| Compound | Space group | Theory | Result |
|---|---|---|---|
| Na4MgGe2Se6 | C2, No. 5 | r²SCAN | Bader volume averaged over Na sites 10.0 Å3; Bader volume averaged over Mg sites 6.5 Å3; Bader volume averaged over Ge sites 16.3 Å3; Bader volume averaged over Se sites 39.4 Å3 |
| L21 Ni2CuSb | - | r²SCAN | Bader volume averaged over Ni sites 11.6 Å3; Bader volume averaged over Cu sites 11.3 Å3; Bader volume averaged over Sb sites 17.4 Å3 |